Computed values

Calculations on Al<sub>2</sub>Ni<sub>2</sub>Y [I4/mmm] with r2SCAN yield a ΔH<sub>f</sub> of -0.60 eV per atom.